r2SCAN meta-GGA predicts that O2SSeSr2Zn2 (P3m1) has an elastic stiffness constant C11 of 117 GPa, an elastic stiffness constant C12 of 52.3 GPa, an elastic stiffness constant C13 of 42.9 GPa, an elastic stiffness constant C33 of 90.9 GPa, an elastic stiffness constant C44 of 33.0 GPa and an elastic stiffness constant C14 of 1.5 GPa.
r2SCAN meta-GGA predicts that Lu2Ni2Al (Immm) has an elastic stiffness constant C11 of 178 GPa, an elastic stiffness constant C12 of 74.7 GPa, an elastic stiffness constant C13 of 88.8 GPa, an elastic stiffness constant C22 of 192 GPa, an elastic stiffness constant C23 of 58.8 GPa and an elastic stiffness constant C33 of 155 GPa.
r2SCAN meta-GGA predicts that Ba6IrCu (R-3) has an elastic stiffness constant C11 of 21.4 GPa, an elastic stiffness constant C12 of 6.5 GPa, an elastic stiffness constant C13 of 6.5 GPa, an elastic stiffness constant C33 of 27.6 GPa, an elastic stiffness constant C44 of 5.7 GPa and an elastic stiffness constant C14 of -1.7 GPa.
r2SCAN+rVV10 predicts that AuSe6Ta2 (C2/m) has an elastic stiffness constant C44 of 18.8 GPa, an elastic stiffness constant C55 of 13.7 GPa, an elastic stiffness constant C66 of 8.5 GPa, an elastic stiffness constant C15 of 4.4 GPa, an elastic stiffness constant C25 of 2.7 GPa and an elastic stiffness constant C35 of 12.9 GPa.
r2SCAN meta-GGA gives Mn3Pd12Pt (P4/mmm) an elastic stiffness constant C11 of 219 GPa, an elastic stiffness constant C12 of 150 GPa, an elastic stiffness constant C13 of 148 GPa, an elastic stiffness constant C33 of 220 GPa, an elastic stiffness constant C44 of 85.6 GPa and an elastic stiffness constant C66 of 91.4 GPa.
r2SCAN meta-GGA predicts that Au4Cu2Pd3 (C2/m) has an elastic stiffness constant C11 of 204 GPa, an elastic stiffness constant C12 of 147 GPa, an elastic stiffness constant C13 of 147 GPa, an elastic stiffness constant C22 of 203 GPa, an elastic stiffness constant C23 of 151 GPa and an elastic stiffness constant C33 of 190 GPa.
r2SCAN meta-GGA predicts that F6SrZn2 (P-31m) has an elastic stiffness constant C11 of 117 GPa, an elastic stiffness constant C12 of 66.3 GPa, an elastic stiffness constant C13 of 58.8 GPa, an elastic stiffness constant C33 of 85.9 GPa, an elastic stiffness constant C44 of 38.0 GPa and an elastic stiffness constant C15 of 13.3 GPa.
r2SCAN meta-GGA gives Ba2Ho(BO3)2Cl (P21/m) an elastic stiffness constant C11 of 183 GPa, an elastic stiffness constant C12 of 44.0 GPa, an elastic stiffness constant C13 of 54.9 GPa, an elastic stiffness constant C22 of 163 GPa, an elastic stiffness constant C23 of 57.2 GPa and an elastic stiffness constant C33 of 86.9 GPa.
r2SCAN meta-GGA gives Ti2NbGa (Cmcm) an elastic stiffness constant C44 of 55.3 GPa, an elastic stiffness constant C55 of 71.8 GPa and an elastic stiffness constant C66 of 56.3 GPa.
r2SCAN+rVV10 gives KLaGeS4 (P21) an elastic stiffness constant C11 of 62.6 GPa, an elastic stiffness constant C12 of 13.3 GPa, an elastic stiffness constant C13 of 14.6 GPa, an elastic stiffness constant C22 of 52.2 GPa, an elastic stiffness constant C23 of 9.6 GPa and an elastic stiffness constant C33 of 39.5 GPa.
r2SCAN meta-GGA predicts that CrCuS4Zr (P2/m) has an elastic stiffness constant C44 of 52.1 GPa, an elastic stiffness constant C55 of 31.0 GPa, an elastic stiffness constant C66 of 15.2 GPa, an elastic stiffness constant C15 of 16.6 GPa, an elastic stiffness constant C25 of 13.7 GPa and an elastic stiffness constant C35 of -1.3 GPa.
r2SCAN meta-GGA predicts that Ca2Ir2Cu (Immm) has an elastic stiffness constant C44 of 27.7 GPa, an elastic stiffness constant C55 of 29.9 GPa and an elastic stiffness constant C66 of 52.1 GPa.